Silver replacing iridium in SrIr2Ge2 (space group I4/mmm) (1 in 10) was studied in r2SCAN, where its substitutional energy equals 1.86 eV.